First-principles data

Zr atom dissolved interstitially in amorphous Ti42C17N41, inserted into the largest voids, then relaxed, average over sites
functional: r²SCAN
remark: this method missed its lab check; a learned potential made the glass; other atoms move most in some hops; single hops understate the barrier to diffusion
energy barrier of the most facile single hop: 1.31 eV
formation energy of the saddle-point configuration of the lowest-barrier hop, with μ_Zr = E(bulk Zr): -0.67 eV